First-principles data

Calculations on intermetallic Zr6Ru7Ga16 (Fm-3m) with r2SCAN yield an elastic shear modulus of 63.6 GPa, a Young's modulus of elasticity of 167 GPa, a Poisson ratio (ν) of 0.31, a crystallographic density Dx of 8.42 g cm⁻³, a bulk modulus of 150 GPa and an AU of 1.5. Calculations on intermetallic MgTaPd6 (P4/mmm) with r2SCAN yield an elastic shear modulus of 74.9 GPa, a Young's modulus of elasticity of 196 GPa, a Poisson ratio (ν) of 0.31, a crystallographic density Dx of 11.5 g cm⁻³, a bulk modulus of 173 GPa and an AU of 0.84. With r²SCAN+rVV10, we obtain for AsN (C2/m) an elastic shear modulus of 11.5 GPa, a Young's modulus of elasticity of 27.8 GPa, a Poisson ratio (ν) of 0.21, a crystallographic density Dx of 3.18 g cm⁻³, a bulk modulus of 9.3 GPa and an AU of 11. With r2SCAN, we obtain for intermetallic LaCo2Ni3 (Pmma) an elastic shear modulus of 58.6 GPa, a Young's modulus of elasticity of 152 GPa, a Poisson ratio (ν) of 0.29, a crystallographic density Dx of 8.33 g cm⁻³, a bulk modulus of 120 GPa and an AU of 0.29. Calculations on the barium cobalt germanide Ba2Co5Ge4 (C2/m) with r2SCAN yield an elastic shear modulus of 37.7 GPa, a Young's modulus of elasticity of 94.6 GPa, a Poisson ratio (ν) of 0.26, a crystallographic density Dx of 6.68 g cm⁻³, a bulk modulus of 64.2 GPa and an AU of 1.1. Calculations on SrPdCuZn2 (Imm2) with r2SCAN yield an elastic shear modulus of 14.7 GPa, a Young's modulus of elasticity of 41.1 GPa, a Poisson ratio (ν) of 0.40, a crystallographic density Dx of 6.69 g cm⁻³, a bulk modulus of 68.5 GPa and an AU of 0.95. Calculations on LaCu2Al4Si (P4/nmm) with r2SCAN yield an elastic shear modulus of 72.6 GPa, a Young's modulus of elasticity of 175 GPa, a Poisson ratio (ν) of 0.21, a crystallographic density Dx of 4.78 g cm⁻³, a bulk modulus of 99.3 GPa and an AU of 0.08. Calculations on BaIn4Ga (Cmcm) with r2SCAN yield an elastic shear modulus of 8.7 GPa, a Young's modulus of elasticity of 24.2 GPa, a Poisson ratio (ν) of 0.39, a crystallographic density Dx of 6.60 g cm⁻³, a bulk modulus of 38.3 GPa and an AU of 1.6. Calculations on Mn5ON4 (Immm) with r2SCAN yield an elastic shear modulus of 102 GPa, a Young's modulus of elasticity of 256 GPa, a Poisson ratio (ν) of 0.26, a crystallographic density Dx of 6.07 g cm⁻³, a bulk modulus of 179 GPa and an AU of 0.25. Calculations on intermetallic Ba12Au6Sn (Im-3) with r2SCAN yield an elastic shear modulus of 8.4 GPa, a Young's modulus of elasticity of 21.8 GPa, a Poisson ratio (ν) of 0.30, a crystallographic density Dx of 6.33 g cm⁻³, a bulk modulus of 18.2 GPa and an AU of 0.49. Calculations on V2CoIrGe2 (Pm) with r2SCAN yield an elastic shear modulus of 82.9 GPa, a Young's modulus of elasticity of 218 GPa, a Poisson ratio (ν) of 0.31, a crystallographic density Dx of 9.21 g cm⁻³, a bulk modulus of 196 GPa and an AU of 0.14. Calculations on the chromium rhodium nitride Cr2Rh2N (R-3m) with r2SCAN yield an elastic shear modulus of 133 GPa, a Young's modulus of elasticity of 330 GPa, a Poisson ratio (ν) of 0.24, a crystallographic density Dx of 9.34 g cm⁻³, a bulk modulus of 212 GPa and an AU of 0.26.